{"formula": "CHF2 on Rh(111)", "xc": "rev-vdW-DF2", "shortest C–Rh bond length between adsorbate and surface [angstrom]": 2.04, "maximum F–C bond distance in the adsorbate [angstrom]": 1.39, "d_C–H of the adsorbed species [angstrom]": 1.10}